Calculations on behierite (TaBO4) with r²SCAN (remark: without LO-TO splitting) yield a highest optical phonon frequency at Γ of 1004 1/cm. Calculations on Cr2S3 (chromium sulfide) (No. 12) with r2SCAN+rVV10 yield a theoretical Eg of 0.47 eV. Experiment gives Cr2S3 (phase not stated) a band gap of 0.9 eV (n-type). With r²SCAN, we obtain for NbNiP2 (niobium nickel phosphide) (No. 194) a heat of formation of -0.32 eV atom⁻¹. Calculations on AgHg (Pnma) with r²SCAN yield a heat of formation of 0.05 eV atom⁻¹. Calculations on InSbTe3 (No. 160) with r2SCAN+rVV10 yield a total magnetic moment per atom of 0.00 μB per atom. Calculations on Rb2SrHfO4 (rubidium strontium hafnium oxide) (No. 7) with r²SCAN yield a total magnetic moment per atom of 0.00 μB per atom. With GGA-PBEsol, we obtain for Ir3CdB4 (iridium cadmium boride) (No. 176) a density ρ of 14.05 g/cc and a DOS at the Fermi level of 0.32 per eV per atom. Calculations on Hg2LiS2I (No. 36) with r²SCAN yield a density ρ of 5.97 g/cc, a decomposition energy ΔEd (compound minus competing phases) of 16 meV per atom and a cohesive energy of 2.22 eV atom⁻¹. With r2SCAN+rVV10, we obtain for Li4AgI (lithium silver iodide) (No. 166) a mean atomic volume of 20.5 Å3/atom. Calculations on La3LuSe6 (lanthanum lutetium selenide) (No. 58) with r2SCAN+rVV10 yield a density ρ of 6.55 g/cc, a decomposition energy ΔEd (compound minus competing phases) of -8 meV per atom and a cohesive energy of 5.66 eV atom⁻¹. With r²SCAN, we obtain for BaInAl3 intermetallic (No. 107) a heat of formation of -0.32 eV atom⁻¹. With HSE, we obtain for Hg3S2C2N2 (No. 12) a theoretical Eg of 2.48 eV. With r²SCAN, we obtain for LuMgIn2 intermetallic (No. 63) a total magnetic moment per atom of 0.00 μB per atom. Calculations on GeF2 (P212121) with HSE yield a theoretical direct band gap of 5.63 eV and a density ρ of 3.26 g/cc. As measured, it has a density of 3.64 g/cm³ (orthorhombic, 298 K). With r²SCAN, we obtain for CsTaO3 (cesium tantalum oxide) (No. 129) a minimum optical vibrational frequency of -84 1/cm. With r²SCAN, we obtain for Ta6Ba3Si4O26 (No. 189) a theoretical Eg of 3.63 eV.